* HfO2 (space group Pca21), Mg on Hf's site next to a vacancy of O, charge +1, spin 1/2, on the O site with 3 Hf at a mean 2.10 Å, about C1 symmetry, nucleus: Hf with 7 O at 2.04 to 2.24 Å, 2.24 Å from the atom with the most spin: PBEsol on HSE06 geometries (remark: this charge is never the stable one; the electron may be partly the host's own; the isotropic part lacks core polarization) isotropic hyperfine coupling constant of ¹⁷⁷Hf -12.8 MHz, ¹⁷⁷Hf anisotropic hyperfine parameter b (A∥ = a + 2b) -0.42 MHz